Simulation summary

DFT (r2SCAN) gives the (221) facet of L12 YAl3 (space group Pm-3m, No. 221) a surface energy of 1.14 J/m².
DFT (r2SCAN) predicts that Nb11Ga4 (space group P2/m, No. 10) has a volume of 17.2 Å³ per atom.